HSE06 predicts that NiPtPoO6 (#102) has a computed Eg (direct) of 0.69 eV.